DFT results

## LiYF4 (space group P4/nbm)
r2SCAN results
magnetization M: 0.00 Bohr magnetons per atom

## cubic inverse Heusler Mn2IrGa
OFR2 results
magnetization M: 0.50 Bohr magnetons per atom

## (SF3)(BF4) (space group I-42m)
HSE06+D3 results
magnetization M: 0.00 Bohr magnetons per atom

## Sr2CdTeO6 (space group P21/c)
r2SCAN results
magnetization M: 0.00 Bohr magnetons per atom

## CuGaSnTe4 (space group I-4)
HSE06 results
magnetization M: 0.00 Bohr magnetons per atom

## ScZrPt6 (space group Fm-3m)
r2SCAN results
magnetization M: 0.00 Bohr magnetons per atom

## LiAuGe (space group P63/mmc)
PBEsol results
magnetization M: 0.00 Bohr magnetons per atom

## Ti2CN (space group I41/amd)
r2SCAN results
magnetization M: 0.00 Bohr magnetons per atom

## PtTe4 (space group P4/m)
r2SCAN+rVV10 results
magnetization M: 0.00 Bohr magnetons per atom

## C20H56Br (space group C2)
r2SCAN+rVV10 results
magnetization M: 0.00 Bohr magnetons per atom

## Li5Sr3Si4 (space group P-6)
r2SCAN+rVV10 results
remark: the magnetic order is undecided
magnetization M: 0.01 Bohr magnetons per atom

## CuS2 (space group Pnnm)
vdW-DF3-opt2 results
magnetization M: 0.00 Bohr magnetons per atom

## ordered AuCd0.75Zn0.25 (space group P4/mmm)
r2SCAN results
magnetization M: 0.00 Bohr magnetons per atom

## K5Ni6O12 (space group P1)
r2SCAN+U results
remark: the magnetic order is undecided
magnetization M: 0.04 Bohr magnetons per atom

## ThZnSbN (space group P4/nmm)
r2SCAN results
magnetization M: 0.00 Bohr magnetons per atom

## Cs2MgTiTe4 (space group C2/c)
r2SCAN+rVV10 results
magnetization M: 0.00 Bohr magnetons per atom